Simulation summary

Compound  Symmetry  System  experimental value  Theory  Remark  Result
BaPb$_{2}$Ta$_{2}$O$_{8}$  R3m  -  -  PBEsol  -  hole eff. mass (directional harmonic avg.) 1.124 m_0
gamma-SeO$_{2}$  -  [001], [100] shear strain component = +3.6%  -  r2SCAN+D3(BJ)  -  hole eff. mass (directional harmonic avg.) 2.657 m_0; energy difference ΔE with respect to the unstrained lattice 0.658 meV per atom; shear stress τ 0.394 GPa
Sc$_{2}$Al$_{3}$BN$_{6}$  R3  +3% biaxial strain parallel to (0001), zero out-of-plane strain  -  SOGGA  doubtful  hole eff. mass (directional harmonic avg.) 2.015 m_0
CsLuCl$_{2}$Br$_{2}$  R3m  at 2 GPa  -  AM05  -  hole eff. mass (directional harmonic avg.) 1.458 m_0
C$_{13}$H$_{10}$N$_{4}$O$_{5}$  C2  +3% biaxial strain parallel to (010), zero out-of-plane strain  -  rVV10  doubtful  hole eff. mass (directional harmonic avg.) 4.979 m_0
SnSi$_{5}$C$_{6}$  R3  -1% axial strain in the [0001] direction  -  PBEsol  -  hole eff. mass (directional harmonic avg.) 0.615 m_0; energy difference ΔE with respect to the unstrained lattice 1.699 meV per atom; axial stress under uniaxial loading (tensile positive) -4.813 GPa
BaSrHfS$_{4}$  Cmmm  -  -  rev-vdW-DF2  doubtful  hole eff. mass (directional harmonic avg.) 0.800 m_0
Sc$_{2}$VAsO$_{8}$  I$\bar{4}$  -1% axial strain in the [001] direction  -  PBEsol  -  hole eff. mass (directional harmonic avg.) 2.355 m_0; energy difference ΔE with respect to the unstrained lattice 0.742 meV per atom; axial stress under uniaxial loading (tensile positive) -1.993 GPa
In2Al3P5  R3m  on the lattice of Ga2Al3P5  -  r2SCAN  -  hole eff. mass (directional harmonic avg.) 0.343 m_0
monoclinic HfO2  P21/c  -0.75% biaxial strain in the (001) plane  -  PBEsol  doubtful  hole eff. mass (directional harmonic avg.) 2.777 m_0
Ti$_{4}$PdPtNi$_{2}$Si$_{4}$  Pm  -  -  PBEsol  -  hole eff. mass (directional harmonic avg.) 1.246 m_0
BaYLiSe$_{3}$  P2$_{1}$/m  -  -  LDA  -  hole eff. mass (directional harmonic avg.) 0.791 m_0
C5H5Cl3Ti  P21/m  at 2 GPa  -  HSE06+D3(BJ)  doubtful  hole eff. mass (directional harmonic avg.) 3.392 m_0
NaInHfF$_{6}$  P312  -  -  BLYP  -  hole eff. mass (directional harmonic avg.) 1.681 m_0
GaBN$_{2}$  P$\bar{6}$m2  -  -  r2SCAN+rVV10  doubtful  hole eff. mass (directional harmonic avg.) 0.506 m_0
CIN  Pmmn  at 1.5 GPa  -  rVV10  -  hole eff. mass (directional harmonic avg.) 0.847 m_0
Al$_{6}$N$_{5}$As  R3  -1% isotropic strain within the (0001) plane  -  PBEsol  doubtful  hole eff. mass (directional harmonic avg.) 0.810 m_0
Mg$_{2}$Zn$_{3}$S$_{2}$Te$_{3}$  R3m  -3% axial strain in the [1$\bar{1}$00] direction  -  PBEsol  -  hole eff. mass (directional harmonic avg.) 0.267 m_0; energy difference ΔE with respect to the unstrained lattice 4.359 meV per atom; axial stress under uniaxial loading (tensile positive) -1.706 GPa
Y$_{6}$ScGaN$_{8}$  P2/m  -1.5% isotropic strain within the (001) plane  -  r2SCAN  -  hole eff. mass (directional harmonic avg.) 0.416 m_0; energy difference ΔE with respect to the unstrained lattice 8.048 meV per atom; direction-averaged in-plane stress σ$_{ip}$ (positive for tension) -6.221 GPa
In$_{3}$AlAs$_{2}$Sb$_{2}$  P$\bar{4}$m2  -  -  r2SCAN  doubtful: the gap is so narrow that the bands may be inverted  hole eff. mass (directional harmonic avg.) 0.062 m_0
HfTiFe3Sb2  P1  -  -  r2SCAN  -  hole eff. mass (directional harmonic avg.) 0.595 m_0; energy relative to the R3m ordering 20.98 meV per atom
Ba$_{2}$GeTe$_{3}$  P$\bar{3}$m1  -  -  LDA  -  hole eff. mass (directional harmonic avg.) 1.202 m_0; isotropic shear modulus μ (Hill approximation) 22.14 GPa; Hill-averaged Young's modulus 56.90 GPa; elastic modulus C$_{11}$ 70.50 GPa; elastic modulus C$_{12}$ 21.03 GPa
Mg$_{3}$SnSe$_{2}$Te$_{2}$  R3m  -1.2% isotropic strain within the (11$\bar{2}$0) plane  -  r2SCAN  -  hole eff. mass (directional harmonic avg.) 0.486 m_0; energy difference ΔE with respect to the unstrained lattice 2.401 meV per atom; direction-averaged in-plane stress σ$_{ip}$ (positive for tension) -1.286 GPa
CsNa2Bi  Fm-3m  on the lattice of CsNa2Sb  -  LDA  -  hole eff. mass (directional harmonic avg.) 0.086 m_0; isotropic shear modulus μ (Hill approximation) 14.36 GPa; Hill-averaged Young's modulus 36.07 GPa; elastic modulus C$_{11}$ 48.76 GPa; elastic modulus C$_{12}$ 12.53 GPa
Sr$_{4}$PSbICl  P$\bar{1}$  P$\bar{1}$ configuration  -  SG4  -  hole eff. mass (directional harmonic avg.) 0.678 m_0
6H-ZnS  P63mc  -  ZnS (phase not stated): hole mass = 0.59 m_e  LDA  -  hole eff. mass (directional harmonic avg.) 0.390 m_0
CI4  I-42m  -  -  r2SCAN+D3(BJ)  doubtful  hole eff. mass (directional harmonic avg.) 1.252 m_0
CdGeO$_{3}$  R$\bar{3}$c  -  -  optB86b-vdW  -  hole eff. mass (directional harmonic avg.) 1.934 m_0
MgSc2Te4  R-3m  -  -  rev-vdW-DF2  -  hole eff. mass (directional harmonic avg.) 0.573 m_0
Mg$_{2}$Cd$_{4}$Se$_{2}$S$_{3}$Te  Cm  [100], [010] shear strain component = +3.6%  -  r2SCAN  -  hole eff. mass (directional harmonic avg.) 0.459 m_0; energy difference ΔE with respect to the unstrained lattice 2.131 meV per atom; shear stress τ 0.696 GPa
Ge3Si3N8  C2  on the lattice of Sn3Si3N8  -  r2SCAN  doubtful  hole eff. mass (directional harmonic avg.) 1.460 m_0
Pb2ZrSnO6  Pm  -  -  r2SCAN  -  hole eff. mass (directional harmonic avg.) 0.925 m_0